First-principles data

When Mg on B's site next to N on B's site in h-BN [P63/mmc] (at the measured lattice, charge 0, spin 1/2, about C1 symmetry, nucleus: B with 3 N at 1.44 to 1.47 Å, 2.46 Å from the atom with the most spin) is calculated with PBEsol on HSE06 geometries, the isotropic hyperfine parameter a for ¹¹B is -0.17 MHz, the dipolar hyperfine coupling T of ¹¹B (A∥ = a_iso + 2T) is 2.60 MHz, the CQ(¹¹B) is 3.03 MHz and the integrated spin magnetization in the atom's Voronoi volume is 0.051 electrons.